Calculated properties

r²SCAN+rVV10 predicts that MgIn2Se4 (magnesium indium selenide) (C2/m, monoclinic) has an enthalpy of formation of -0.92 eV per atom.